Calculated properties

formula  space group  system  theory  remark  result
the gas-phase dissociation BMe2(tBu)⁺ → BMe(tBu)⁺ + CH3  -  -  ωB97M-V//ωB97X-D3(BJ)  not checked against measurements  dissociation energy at 0 K 1.43 eV
bare Ag(111)  -  ordered monolayer of the phosphonic acid C6H7O3P (R-PO(OH)2 → RPO3H* + ½ H2, R = phenyl), 3.97 molecules per nm², 2 per cell  BEEF-vdW on rev-vdW-DF2 geometries  this kind of calculation missed its lab check; such changes were mostly too negative  work function shift relative to the uncoated surface -0.46 eV
MoN (molybdenum mononitride)  Pnma  vacancy-mediated migration of indium, on Mo's site, paired with a vacancy of Mo, axes b < c < a  PBEsol on r2SCAN geometries  not checked against measurements; the perfect host can distort, which makes this less sure; a structure wasn't relaxed in its final electronic state; activation energies built on it missed their lab check  energy barrier for migration parallel to [010] 3.53 eV; in-plane (100) migration barrier, upper bound 3.70 eV; Em (3D), upper bound 3.84 eV; peak energy of the highest impurity–vacancy exchange step, measured from the most strongly bound impurity–vacancy pair 0.62 eV
HfO2 (hafnium dioxide)  Pca21  pair made of aluminum replacing hafnium and aluminum replacing hafnium, charge -1, spin 1/2, about C1 symmetry, nucleus: O with 1 Al at 1.87 Å and 2 Hf at 2.15 to 2.26 Å, 2.85 Å from the atom with the most spin  HSE  this charge is never the stable one; the electron may be partly the host's own  ¹⁷O isotropic hyperfine coupling constant -6.20 MHz; A_dip(¹⁷O) (A∥ = A_iso + 2A_dip) -5.47 MHz; ¹⁷O quadrupolar coupling constant CQ 2.74 MHz; η_EFG 0.83; atomic spin population (Voronoi partitioning) 0.030 electrons; net s-electron spin within the atom's projector augmented-wave sphere 0.001 electrons
O interstitial near the amorphous ZrO2/amorphous Al2O3 interface  -  1.5 Å into the amorphous Al2O3 from interface 1, bonded to 1 Al + 3 Zr at charge +2, bonded to 3 Al + 1 Zr at charge -2  r²SCAN  one site in one model; one charge is only metastable; the glass itself may hold the carrier; the defect moves or rebonds away from this site; its depth differs with its charge; the same calculation in HSE06 missed its lab check  Et − Ev (+1/0), a-ZrO2 -0.18 eV
Cl substituting for Si at the Σ9 (221)[1-10] symmetric tilt grain boundary in fluorite CoSi2  -  0.79 solute atoms per nm²  RPBE  not checked against measurements  segregation energy at the most favorable site relative to the corresponding bulk CoSi2 site, negative if segregating -0.80 eV
W2C (tungsten semicarbide)  P-31m  vacancy-mediated migration of cadmium, on W's site, paired with a vacancy of W, rich limits set by the pure elements or spontaneous vacancies, ignoring other compounds  r²SCAN  this method missed its lab check; diffusion in real samples may be far faster  W-rich activation energy for diffusion via equilibrium vacancies 4.31 eV; C-rich activation energy for diffusion via equilibrium vacancies 4.27 eV
the gas-phase dissociative electron attachment e⁻ + VCp(OH) → V(OH) + Cp⁻  -  -  r2SCAN-D4//ωB97X-D3(BJ)  not checked against measurements  thermodynamic threshold (T = 0 K) 2.76 eV
SiO2 (amorphous, 4.1 surface OH per nm²)  -  Cl atom (in Cl3Nb; bonded to Nb; accepting an H bond from O; Cl-Nb 2.37 Å) of the adsorbed product of the step O-H* + O-NbCl4* → (O)2NbCl3* + HCl (earlier: NbCl5 binds at O-H and loses Cl as HCl), coverage 0.69 per nm²  r2SCAN ΔSCF on r2SCAN+rVV10 geometries  not checked against measurements; one small patch, and a learned potential made the glass; the surface is metastable, as it has a lower form; the product may have lower forms  Cl 2p3/2 binding energy shift with respect to the mean Cl bonded to Nb in the free NbCl5 molecule (5 atoms) -1.12 eV; initial-state effect on the chlorine 2p3/2 binding-energy shift with respect to Cl bound to Nb in gas-phase NbCl5, an average over 5 such atoms -0.66 eV; final-state effect on the Cl 2p3/2 BE shift, referenced to Cl bonded to Nb in the gas-phase NbCl5 molecule (average of 5 such atoms) -0.46 eV
amorphous Ga-Zn oxide (Ga:Zn = 1:1)  -  O atom (bonded to 1 Ga and 3 Zn; 3.09 Å from the defect) at an O vacancy holding one H (charge +1; as H on metal; the missing O was bonded to 1 Ga and 2 Zn; nearest metals Zn at 1.6 Å, Zn at 1.9 Å, Ga at 2.8 Å, Ga at 3.2 Å and Ga at 3.4 Å)  LAK on r2SCAN geometries  such values missed their lab check; a learned potential made the glass; includes a lasting rearrangement of the glass  electric quadrupole coupling constant C_Q of the O-17 nucleus -2.37 MHz
intermediate complex in the ligand exchange Hf(CH3O)4 + SiH2Cl2 → Hf(CH3O)3Cl + SiH2ClOCH3 in the gas phase  -  singlet, with both the old and the new bonds  ωB97X-D3(BJ)  -  r_Hf–O (bond cleaved in the reaction) 2.11 Å; MBO of the Hf–O bond that breaks in the reaction 0.55; r_Si–Cl (bond cleaved in the reaction) 2.15 Å; MBO of the Si–Cl bond that breaks in the reaction 0.88; Hf–Cl distance (bond formed in the reaction) 2.72 Å; bond order (Mayer) of the Hf–Cl bond formed on going from reactants to products 0.31
cubic SiC (3C, F-43m) with 6.25% of the carbon atoms replaced by thallium (3.0×10²¹ cm⁻³)  -  periodic array of neutral dopants, at the undoped r2SCAN lattice, no spin-orbit coupling  TASK on r2SCAN geometries  not checked against measurements; the valence band edge is ill-defined  calculated mean energy of the lowest minority-spin impurity band in the gap above the valence band edge 1.30 eV; calculated bottom of the lowest minority-spin impurity band in the gap, above the valence band edge 0.98 eV; calculated E_top − E_VBM of the lowest minority-spin in-gap impurity band 1.87 eV; occupancy f of the lowest minority-spin impurity band (IB) in the gap 100 %; share on Tl of the lowest minority-spin impurity band in the gap 29 %; fraction of the lowest minority-spin in-gap impurity band localized on the neighbors of Tl 26 %
amorphous In-Ga oxide (In:Ga = 1:5)  -  O atom (neighbours Ga at 1.85 Å (which has 5 O), Ga at 1.87 Å (5 O), Ga at 1.88 Å (3 O); 5.05 Å from the defect) at an O vacancy holding one H (charge 0; as H on metal; the missing O was bonded to 3 Ga; nearest metals Ga at 2.1 Å, Ga at 2.3 Å, Ga at 2.5 Å, Ga at 3.2 Å and In at 3.4 Å)  HSE06 on r2SCAN geometries  not checked against measurements; a learned potential made the glass; this form is never the stable one in HSE06  ¹⁷O isotropic hyperfine coupling constant -28.0 MHz; smallest-magnitude principal component of the oxygen-17 hyperfine interaction -17.2 MHz; intermediate-magnitude principal value of the ¹⁷O hyperfine tensor -17.4 MHz; ¹⁷O hyperfine principal value (largest in magnitude) -49.6 MHz
clean adatom-covered Ge(111)-(2×2) surface  -  reaction PCl3(g) → PCl2* + Cl* (dissociative adsorption; PCl2 goes to the Ge adatom and Cl to the Ge rest atom) at an adatom and the nearest rest atom (bare Ge and bare Ge), 1.66 nm² cell  transition-state theory on rev-vdW-DF2//r2SCAN+rVV10  r2SCAN+rVV10 missed its lab check on barriers; a barrierless path may exist  log10 of the rate in s⁻¹ per unoccupied site for gas-phase reactant at 1 Torr crossing the barrier at 300 °C -0.8; log10 of the rate in s⁻¹ per unoccupied site for gas-phase reactant at 1 Torr crossing the barrier at 400 °C -0.5; log10 of the rate in s⁻¹ per unoccupied site for gas-phase reactant at 1 Torr crossing the barrier at 500 °C -0.2; log10 of the rate constant in s⁻¹ from the adsorbed state at 300 °C 5.5; log10 of the rate constant in s⁻¹ from the adsorbed state at 400 °C 6.4; log10 of the rate constant in s⁻¹ from the adsorbed state at 500 °C 7.1
interstitial O near the interfaces of the Si(110)/SiO2/HfO2 stack  -  1.1 Å into the amorphous SiO2 from interface 1, the upper (110) face of Si against SiO2, bonded to 2 Si at charge 0, bonded to 2 Si at charge -2  HSE  one site in one model; one charge is only metastable; its rebonding leaves an atom further out short of a bond; the defect moves or rebonds away from this site; this method missed its lab check  energy of the 0/-1 charge transition level above the valence-band maximum of silicon 4.78 eV; (0/-1) charge transition level below the CBM of Si -3.65 eV; Et − Ev (0/-1), a-SiO2 8.36 eV; (0/-1) charge transition level below the CBM of amorphous SiO2 -0.88 eV; Et − Ev (0/-1), a-HfO2 7.63 eV; (0/-1) charge transition level below the CBM of amorphous HfO2 -2.08 eV
α-Al2O3  R-3c  C on O's site, net spin 0 μB at charge +6 and 1 μB at charge +5, in a metastable form at charge +6  r²SCAN  it has rearranged away from the named sites; one charge is never the lowest (negative U); the same atoms are lower as another defect; an unsure charge correction; the carrier changes its orbital on the way; such barriers missed their lab check, and real ones can be far lower  classical hole capture barrier at charge +5 from the configuration coordinate diagram 0.60 eV; ΔEb for h⁺ capture (Marcus), initial charge state +5 0.52 eV
surface reaction HCN_ads → CH_ads + N_ads on tetragonal MoSi2(110) terminated by both Mo and Si atoms  -  -  rev-vdW-DF2  this method missed its lab check  reaction barrier measured from the adsorbed reactant 1.34 eV; Ea,app (from the gas-phase reactant) -0.88 eV
Pt(CH2CHCH2)2 adsorbed on Pt(111)  -  -  detailed balance with unit sticking on RPBE//rev-vdW-DF2  the same calculation in rev-vdW-DF2 missed its lab check on binding energies  log₁₀ of the desorption rate coefficient in s⁻¹ at 200 °C 6.5; log₁₀ of the desorption rate coefficient in s⁻¹ at 300 °C 8.6; log₁₀ of the desorption rate coefficient in s⁻¹ at 400 °C 10.1
HfZrO4  Pc  Al on Zr's site next to N on O's site, polar orthorhombic phase, Hf and Zr in alternate (001) planes, charge +3, spin 1/2, on the O site with 1 Hf and 2 Zr at a mean 2.11 Å, about C1 symmetry, nucleus: Hf with 7 O at 2.10 to 2.25 Å, 3.17 Å from the atom with the most spin  PBEsol on HSE06 geometries  -  atomic spin population (Voronoi partitioning) 0.006 electrons
I_ad on Cp/Ir(111) with a Cp surface density of 1.9 nm⁻²  -  1.61 nm² cell  optB88-vdW//rev-vdW-DF2  the same calculation in rev-vdW-DF2 missed its lab check on clean surfaces; the layer has a lower arrangement that the search missed; the clean surface's cell may differ in width  E_ads − E_ads(clean surface), positive if weaker 0.17 eV
SiH3CH3 on Si-terminated C54 TiSi2(111) with a preadsorbed bromine density of 8.8 × 10¹⁴ atoms/cm²  -  1.36 nm² cell  r2SCAN+rVV10//rev-vdW-DF2  the same calculation in rev-vdW-DF2 missed its lab check on clean surfaces; the surface itself rearranges; an adsorbed state may be short-lived; the layer has a lower arrangement that the search missed; the search may have missed a lower arrangement of the layer; may include a further rebuilding of the surface; the layer is metastable; it binds differently on the clean surface  E_ads − E_ads(clean surface), positive if weaker 0.18 eV
thermal ALD of Ru on Ru(10-11) from Ru(CH2CHCHCH2)(PhEt), then O3  -  doses: 10 Pa for 2 s then 100 Pa for 10 s, with 5 s purges, PhEt: ethylbenzene  a mean-field microkinetic model on optB88-vdW//rev-vdW-DF2 (worse than guessing on published processes)  this model missed its lab check; the precursor already loosens a ligand as it lands; the model has no sink for the precursor's carbon, so any that stays limits growth; no sign that the precursor is stable; saturation is unsure, as dense layers rebuild the surface  ALD process window, max. temperature (50–400 °C scanned) 400 °C
cubic diamond (carbon)  -  pair made of substitutional boron and substitutional magnesium, charge 0, Cs but nearly C3v symmetry, local vibrational mode: the 2nd highest of 2  RPBE at r2SCAN's lattice  -  harmonic vibrational frequency 1367 cm^-1
unsaturated bond on a Ga atom bonded to three As atoms, close to the interface of HfO2 on GaAs(110)  -  1.0 Å into the GaAs from interface 1, the upper (110) face of GaAs against HfO2, total charge 0, reaction: Ga• + H2 → Ga-H + H  r²SCAN  one path at one site in one model; not checked against measurements  ΔE of reaction, isolated reactants to isolated products 1.52 eV